r²SCAN+rVV10 shifted to the HSE06 gap predicts that AuRbCsCl (R3m) has a photon energy hν at the 1 per micron onset of direct absorption of 3.63 eV, a theoretical offset of the absorption onset above the band gap of 0.31 eV, a photon energy hν at the 10 per micron onset of direct absorption of 3.68 eV, an α at 589 nm (direct transitions only) of 0.00 per μm and an ideal solar cell efficiency for a 0.5 μm thick absorber with direct absorption only of 0.7 %.
DFT-r2SCAN gives Zn₃Cu₇Ca₂ (P2/m) a V/N of 15.4 Å³/atom.
r²SCAN+rVV10 predicts that AlRb₃S₃ (C2/m) has an electron density-of-states effective mass of 0.37 m_0, an effective density of states in the conduction band at 300 K of 5.6e+18 cm^-3, an energy separation to the next conduction band of 1.30 eV, a mh* of 6.9 m_0, a valence-band density-of-states effective mass of 5.6 m_0 and an effective density of states in the valence band at 300 K of 3.3e+20 cm^-3.
DFT-r2SCAN predicts that NiErP (P6₃/mmc) has a Drude plasma frequency of 3.71 eV, an rms electron group velocity at EF of 4.46 ×10⁵ m/s, a product of electrical resistivity ρ and carrier mean free path λ of 17.0 ×10⁻¹⁶ Ω m², a minimum plasma energy ħω_p of 3.37 eV, a largest principal value of ωp of 3.86 eV and a ρ0λ along the best axis of 16.7 ×10⁻¹⁶ Ω m².
r²SCAN+rVV10 predicts that ZnBi₂O₄ (C2/m) has a valence-band density-of-states effective mass of 1.5 m_0, an effective density of states in the valence band at 300 K of 4.7e+19 cm^-3 and an energy separation ΔE to the next valence band of 0.06 eV.
r²SCAN shifted to the HSE06 gap predicts that NpRb₂Si₃O₉ (P6₃/m) has a refractive index in the long-wavelength limit of 1.61, a high-frequency dielectric constant ε∞ of 2.59, a real refractive index (589 nm) of 1.62, a birefringence in the long-wavelength limit of 0.024, a birefringence at 589 nm of 0.026 and a reciprocal dispersive power of 66.
DFT-r2SCAN gives Ga₄Ru₄La₃ (I4̄3m) an ε″ (interband, 0.5 eV) of 75, an ε″ (interband, 0.75 eV) of 65, an ε″ (interband, 1 eV) of 41, an ε″ (interband, 1.25 eV) of 27, an ε″ (interband, 1.5 eV) of 22 and an ε″ (interband, 2 eV) of 15.
r²SCAN+rVV10 predicts that Cs5AsSe4F2 (Amm2) has a first-neighbor distance r(As–Se) of 2.31 Å and a first-neighbor distance r(Cs–F) of 2.82 Å.
r²SCAN+rVV10 predicts that Zr₂Te₃ (C2/c) has a mean imaginary part of the interband dielectric function from 800 to 2500 nm of 16.
DFT-r2SCAN gives 119Sn Mössbauer spectroscopy of Sn₂In₂Sr₃ (Immm) a δ(Sn) relative to CaSnO₃ or SnO₂ of 1.93 mm/s, a Mössbauer quadrupole splitting of tin of 0.76 mm/s, a Vzz at the Sn nucleus of -9.08 ×10²¹ V/m² and an electric field gradient asymmetry η at the tin nucleus of 0.27.
DFT-r2SCAN predicts that Tl₂PdRhLi₄ (P4̄m2) has a color coordinate L* of 83, a CIE 1976 a* coordinate of 1, a CIE 1976 b* coordinate of 8 and a chroma C* of 8.
r²SCAN+rVV10 gives LuLiRb₂Cl₆ (Fm3̄m) a Rb 4p orbital occupancy per atom of 6.0, a centre of gravity of the occupied Rb 4p states with respect to the top of the valence band of -8.58 eV, a Lu 5d orbital occupancy per atom of 1.8, a Lu 4f orbital occupancy per atom of 14, a centre of gravity of the occupied Lu 4f states with respect to the top of the valence band of -2.51 eV and a Cl 3p orbital occupancy per atom of 5.6.
DFT-r2SCAN predicts that Ir₂Mg₄B₃ (C2/m) has a (ρλ)_max (worst transport axis) of 25.6 ×10⁻¹⁶ Ω m².
r²SCAN+rVV10 shifted to the HSE06 gap gives C₁₄H₁₆S₄ (P1̄) a photon energy hν at the 1 per micron onset of direct absorption of 3.20 eV, a theoretical offset of the absorption onset above the band gap of 0.12 eV, a photon energy hν at the 10 per micron onset of direct absorption of 3.45 eV, an α at 589 nm (direct transitions only) of 0.00 per μm and an ideal solar cell efficiency for a 0.5 μm thick absorber with direct absorption only of 2.8 %.
DFT-r2SCAN predicts that AmYO₄ (R3̄m) has a magnetic moment at the Am site of 4.16 μ_B.
DFT-r2SCAN gives Zn₂Pt₂NiTi₂Mg (P4̄m2) a Vzz at the Mg nucleus of 0.31 ×10²¹ V/m², an electric field gradient asymmetry η at the magnesium nucleus of 0.01, an absolute value of the nuclear quadrupole coupling constant of magnesium of 1.47 MHz, a max. NQR freq. (Mg) of 0.441 MHz, a Vzz at the Ti nucleus of -0.60 ×10²¹ V/m² and an electric field gradient asymmetry η at the titanium nucleus of 0.03.